DFT results

compound; symmetry; functional; remark; mixing energy relative to Mg3ZnS4 and Cd3ZnS4 in the P-43m structure [meV/atom]
Cd2MgS4Zn; P-42m; PBE0-1/3; doubtful: it includes the strain energy of another functional's geometry; 0.299